Simulation summary

amorphous SiO2 with one OH group to six Si (modelled as Si36O75H6), one H2 molecule by r2SCAN on r2SCAN+rVV10 geometries (remark: not checked against measurements; the glass is a bond-switching model) -> median permeation barrier over 5 cells (highest point on the lowest-barrier path through the glass, relative to the free gas) 0.39 eV, energy barrier for diffusion along the easiest path through the glass (highest point minus lowest-energy site, median of 5 supercells) 0.45 eV
gas-phase dissociative ionization e⁻ + WOCl4(NCMe) → WCl4(NCMe) + O⁺ + 2 e⁻, NCMe: acetonitrile by B2GP-PLYP-D3(BJ)//ωB97X-D3(BJ) (remark: not checked against measurements) -> thermodynamic energy threshold E_thr at 0 K 19.75 eV
gas-phase dipolar dissociation e⁻ + W(CO)3 → W(CO)2⁻ + CO⁺ + e⁻ by B2GP-PLYP-D3(BJ)//ωB97X-D3(BJ) (remark: not checked against measurements) -> thermodynamic energy threshold E_thr at 0 K 15.42 eV
gas-phase reaction Pt(CH3)2(CO)2 → Pt(CH3)2(CO) + CO by a collision-limit estimate on ωB97M(2)//PBE0-D3(BJ) with Lindemann falloff (remark: not checked against measurements) -> upper bound on the rate constant as log10(k/s⁻¹), 300 °C, 100 Pa N2 3.7
the gas-phase reaction Al(iPr-amd)(CH3)2 → Al(CH3CH(CH3)NC(CH3)NCHCH3)(CH3)2 + CH3, iPr-amd: N,N'-diisopropylacetamidinate by RPBE//PBE0-D3(BJ) (remark: not checked against measurements) -> ΔH_298K of reaction 260.3 kJ mol⁻¹
AlH2(acac)/Rh(111), acac: acetylacetonate by optB88-vdW//rev-vdW-DF2 (remark: the same calculation in rev-vdW-DF2 missed its lab check; some starts fell apart, so it may be short-lived) -> adsorption energy, with more negative values meaning stronger binding -2.41 eV, ΔE_form (ref. Al(s), CH4(g), H2O(g), H2(g)) 1.48 eV
reaction AlH(acac)* → Al(acac)* + H* on Al/Rh-terminated RhAl(110), acac: acetylacetonate by harmonic transition-state theory on rev-vdW-DF2 (remark: this method missed its lab check on barriers; an earlier saddle may be higher) -> lg(k_fwd/s⁻¹) at 200 °C 13.0, lg(k_fwd/s⁻¹) at 300 °C 13.1, lg(k_fwd/s⁻¹) at 400 °C 13.1, log10 of the reverse rate coefficient in s⁻¹ per surface site at 300 °C, for unit coverages of the reacting species 12.5
amorphous Al2O3 film on amorphous InGa3Zn2O8, O atom (bonded to 3 Al at 1.79 to 1.86 Å; 1.2 Å into the amorphous Al2O3 from the interface) in a stack by HSE06 ΔSCF (remark: atoms' shifts narrowly missed their lab check; one small model of the interface; includes this model's interface dipole) -> O 1s CLS vs. mean BE inside a-InGa3Zn2O8 0.47 eV
Sc-substituted AlN in the layered hexagonal phase, kept flat, with Sc at 25% cation-site occupancy, cell and ions relaxed to zero stress, single Al36Sc12N48 SQS cell by HSE06 on r2SCAN+rVV10 geometries (remark: not checked against measurements) -> ΔE_VBM with respect to the wurtzite phase (aligned at anion sites) 1.33 eV, ΔCBM vs. wurtzite, anion alignment -0.40 eV
free-standing (112) slab of tetragonal (P42/nmc) Hf0.5Zr0.5O2 with 8 cation layers, hkl relative to a 3.6 Å × 3.6 Å × 5.2 Å cell, alternating Hf and Zr cation planes, each surface covered with 1 H2O per 37 Å² cell by r2SCAN+rVV10 (remark: not checked against measurements; it may have no barrier to the lower form; sensitive to the arrangement of H; only metastable) -> layer-averaged bond length for cation layer 7 (layer 1 at the face with the higher vacuum level) 2.109 angstrom, layer-averaged bond length for cation layer 8 (layer 1 at the face with the higher vacuum level) 2.082 angstrom
zinc-blende GaAs (F-43m), As on Ga's site next to a vacancy of Ga, charge -1, atom: Ga with 4 As at 2.42 to 2.48 Å, 3.9 Å from the defect by PBEsol ΔSCF on r2SCAN geometries (remark: such values missed their lab check, which had only other elements; one k-point can split like atoms by about 0.3 eV) -> ΔE_B(Ga 2p) relative to the perfect crystal -0.46 eV
Ba-substituted perovskite SrTiO3 (1 Ba on Sr sites per 4 formula units), (001) film clamped to the lattice of SrVO3, space group Cmm2, pseudocubic axes a ≤ b, single domain at 0 K and fixed strain by DFT-LDA (remark: the same calculation in r2SCAN+rVV10 missed its lab check; for one orientation of the dopants; the cell is polar, so this may be a frozen ferroelectric's response; omits the quantum motion that keeps real SrTiO3 non-polar) -> large-signal out-of-plane permittivity over ±1 MV/cm 44.8, induced polarization along the film normal at E = 1 MV/cm (stiffer bias polarity) 3.60 μC/cm², energy density ∫E dP on charging to 1 MV/cm in the stiffer of the two out-of-plane directions 1.77 J/cm³